First-principles data

When INT1 for F⁻-mediated Sc–O bond cleavage in ScF2(H2O)–OSc(OH)2(H2O) (Sc2O3 cluster model) in water (3 further explicit waters, etchant at 1 mol/L, a path on which the metal first binds the new group; at this point: with the bond whole and a new group other than water on the metal) is calculated with B3LYP-D4/C-PCM, the internuclear distance of the scissile Sc–O bond to the leaving group is 2.132 angstrom.